Computed values

wurtzite aluminium nitride (P6$_{3}$mc), defect pair of Al-site Mg and Al-site Mg (Mg$_{\mathrm{Al}}$–Mg$_{\mathrm{Al}}$), in its lowest form at each charge by DD-r²SCAN (remark: not checked against measurements) => transition level ε(+/0) measured from the VBM 0.50 eV, ∂(ε(+1/0) − E$_{VBM}$)/∂P -4 meV/GPa, shift per unit pressure of the (+1/0) trap depth measured from the conduction band edge, E$_{C}$ − E$_{T}$ 48 meV/GPa
TaSi2 (P6222), free-standing 2.4 nm thick (0001) film, 11 atomic layers, 300 K, current along [10-10] by RPBE on rescaled r²SCAN geometries (remark: not checked against measurements) => ballistic conductance divided by width (G$_{b}$/W) 12.3 G₀/nm, ballistic Landauer conductance per cross-sectional area G/A 0.393 ×10¹⁵ S/m², area-normalized ballistic conductance relative to bulk 1.11, fraction of bulk conductivity at the same constant scattering time 0.780
β-phase Si$_{3}$N$_{4}$ (0001) surface with areal densities of 6.0 NH$_{2}$/nm² and 6.0 NH/nm², band of the antisymmetric Hf-N stretch of NH2 bonded to Hf (2 modes per cell) at the reacting site before the step N-H* + N-Hf(NH2)3* → (N)2Hf(NH2)2* + NH3 (earlier: HfCl4 binds at N-H and loses Cl as HCl, then NH3 replaces the grafted group's Cl with NH2, releasing HCl (three times)), 1.5 nm² cell by rev-vdW-DF2 => average interatomic distance in the bonds that stretch 2.111 Å
a-InZnO (In:Zn = 1:5), O atom (neighbours Zn at 1.94 Å (which has 4 O), Zn at 1.95 Å (4 O), Zn at 2.02 Å (4 O), In at 2.23 Å (6 O); 3.99 Å from the defect) at an O vacancy (charge 0; the missing O was bonded to 2 In and 2 Zn; nearest metals In at 1.2 Å, Zn at 2.0 Å, In at 2.5 Å, Zn at 2.7 Å and Zn at 3.6 Å) by r²SCAN with half a core hole (remark: such values missed their lab check; a learned potential made the glass) => ΔE$_{onset}$ (O K-edge XAS, relative to the same atom without the defect) -0.12 eV, shift in the center of gravity of the O K-edge absorption relative to the same atom without the defect 0.26 eV
cubic scandium sesquioxide (Ia$\bar{3}$), defect pair of Sc-site Zr and Sc-site Mg (Zr$_{\mathrm{Sc}}$–Mg$_{\mathrm{Sc}}$), charge 0, on the Sc site with 6 O at 2.12 Å and the Sc site with 6 O at 2.08 to 2.16 Å by r²SCAN (remark: such values missed their lab check) => initial-state O 1s ΔBE referenced to the defect-free host (1 atom, distance to defect center 1.4 Å, algebraic minimum over 2 nonequivalent sites at that distance) 0.01 eV, initial-state O 1s core-level binding energy shift relative to the pristine crystal for an atom 1.4 Å from the defect center (higher value of 2 inequivalent site types at that distance) 0.12 eV, O 1s binding energy shift relative to defect-free bulk in the initial-state approximation (single atom 2.5 Å from the defect centre) -0.33 eV, initial-state O 1s core-level binding energy shift relative to pristine bulk for an atom 2.8 Å from the defect center (3rd highest value among 3 inequivalent site types at that distance) -0.34 eV, O 1s BE shift vs. defect-free bulk in the initial-state approximation (single atom 2.8 Å from the defect centre, 2nd highest in value of 3 environments at this distance) 0.28 eV, initial-state O 1s core-level binding-energy shift relative to the perfect crystal (single atom 2.8 Å from the defect center, highest value among 3 inequivalent sites at that distance) 0.34 eV
a-InGaO (In:Ga = 1:1), O atom (bonded to 1 In and 2 Ga at 1.83 to 2.16 Å), defect-free, quenched sample 8 by r²SCAN with semicore states (remark: such values missed their lab check; a learned potential made the glass) => C_Q(¹⁷O) 5.20 MHz
fluorinated monoclinic HfO$_{2}$($\bar{1}$11) surface (18.3 F/nm²), surface Hf atom (bonded to 3 O and 4 F, and to O of the adsorbate; 2.1 Å below the adsorbate-free surface's top heavy atom) beside intact adsorbed acetone, coverage 0.76 per nm² by PBEsol ΔSCF on r²SCAN+rVV10 geometries (remark: its lab check passed, but had no case like this; the surface is metastable, as it has a lower form; a bond of the surface opens; less sure for a transition metal in a compound) => Hf 4f7/2 binding energy shift relative to the substrate peak 0.93 eV
vanadium aluminium carbide (P6$_{3}$/mmc), interstitial Mn (Mn$_{\mathrm{i}}$) by RPBE on r²SCAN geometries => magnetic moment on the Mn atom 1.65 μB